First-principles data

We ran PBEsol on HSE06 geometries on a nearest-neighbor As_{Si}–F_{i} pair in diamond cubic silicon in Fd-3m, cubic (charge +1, spin 1/2, about Cs symmetry, nucleus: Si with 4 Si at 2.34 to 2.35 Å, 5.59 Å from the atom with the most spin) (remark: this charge is never the stable one; probably depends on the cell's size) and found that its Voronoi spin population of the atom is 0.012 electrons.